| formula | symmetry | functional | result |
|---|---|---|---|
| orthorhombic Ca3Pd3Sn | Cmcm | DFT-r2SCAN | average Ca Bader charge 1.37 e; average Pd Bader charge -1.23 e; average Sn Bader charge -0.41 e |
| hexagonal Hf4ZnPN2 | P-6m2 | DFT-r2SCAN | average Hf Bader charge 1.70 e; average Zn Bader charge -1.14 e; average P Bader charge -1.64 e; average N Bader charge -2.01 e |
| triclinic Mn6O5F7 | P1 | r2SCAN+U | average Mn Bader charge 1.87 e; average O Bader charge -1.16 e; average F Bader charge -0.78 e |
| monoclinic Zr3Fe | C2/m | DFT-r2SCAN | average Zr Bader charge 0.64 e; average Fe Bader charge -1.92 e |
| tetragonal NiRuGe4 | I4/mcm | DFT-r2SCAN | average Ni Bader charge -0.07 e; average Ru Bader charge -0.50 e; average Ge Bader charge 0.14 e |
| eta-carbide-type Mo3Fe3N | - | DFT-r2SCAN | average Mo Bader charge 0.62 e; average Fe Bader charge -0.09 e; average N Bader charge -1.57 e |
| rhombohedral TiMo6 | R-3m | DFT-r2SCAN | average Ti Bader charge 1.21 e; average Mo Bader charge -0.20 e |
| tetragonal TaNi2Ru | P4/mmm | DFT-r2SCAN | average Ta Bader charge 1.38 e; average Ni Bader charge -0.35 e; average Ru Bader charge -0.68 e |
| CaZrPd2 | P4/mmm | DFT-r2SCAN | average Ca Bader charge 1.34 e; average Zr Bader charge 1.66 e; average Pd Bader charge -1.50 e |
| Mg14NiCoO16 | P4/mmm | r2SCAN+U | average Mg Bader charge 1.74 e; average Ni Bader charge 1.25 e; average Co Bader charge 1.32 e; average O Bader charge -1.69 e |
| Cs3Ag2BaBr9 | P-3m1 | r2SCAN+rVV10 | average Cs Bader charge 0.87 e; average Ag Bader charge 0.67 e; average Ba Bader charge 1.50 e; average Br Bader charge -0.61 e |
| RbSnI2Br | P21/m | r2SCAN+rVV10 | average Rb Bader charge 0.84 e; average Sn Bader charge 1.00 e; average I Bader charge -0.60 e; average Br Bader charge -0.65 e |